Calculations on ZnGeO3 (Cm) with PBE yield an average first-shell bond length around the Ge site of 1.911 Å. Calculations on rhombohedral zinc germanium dinitride (R3m) with PBE+D3(BJ) (remark: doubtful) yield an average first-shell bond length around the Ge site of 1.785 Å. Calculations on monoclinic titanium molybdenum germanide TiMoGe$_4$ (P2/c) with r²SCAN yield an average first-shell bond length around the Ge site of 2.853 Å. Calculations on monoclinic ZrGe$_3$O$_8$ (Cm) with PBE (remark: doubtful: the result may have an error that comes from the set-up or the analysis) yield an average first-shell bond length around the Ge site of 1.918 Å. Calculations on monoclinic Ge$_3$Se$_2$O$_4$ (C2) with PBE yield an average first-shell bond length around the Ge site of 1.781 Å.